At the r2SCAN+rVV10 level, C3H9ClN2O2 (P21) shows an elastic stiffness constant C$_{44}$ of 3.6 GPa, an elastic stiffness constant C$_{55}$ of 5.7 GPa, an elastic stiffness constant C$_{66}$ of 10.4 GPa, an elastic stiffness constant C$_{15}$ of 1.4 GPa, an elastic stiffness constant C$_{25}$ of 1.1 GPa and an elastic stiffness constant C$_{35}$ of 4.8 GPa.
At the DFT-r2SCAN level, manganese bismuth antimonide (Mn$_4$BiSb$_3$) (Pmm2) shows an elastic stiffness constant C$_{11}$ of 97.9 GPa, an elastic stiffness constant C$_{12}$ of 31.5 GPa, an elastic stiffness constant C$_{13}$ of 47.0 GPa, an elastic stiffness constant C$_{22}$ of 64.9 GPa, an elastic stiffness constant C$_{23}$ of 31.9 GPa and an elastic stiffness constant C$_{33}$ of 98.3 GPa.